* Sr [P6₃/mmc, #194]: r²SCAN minimum Sr–Sr interatomic distance 4.31 angstrom